Q: What does DFT (r2SCAN) give for In2GaP3 (No. 156) (+2% biaxial strain parallel to (0001), zero out-of-plane strain)?
A: The calculated band gap is 0.63 eV.